{"formula": "gaseous SiCl3(hmds)⁺", "case": "doublet, cation of: (bis(trimethylsilyl)amino)trichlorosilane", "xc": "ωB97X-D3(BJ)", "Hirshfeld spin population on the bis(trimethylsilyl)amido ligand": 0.91}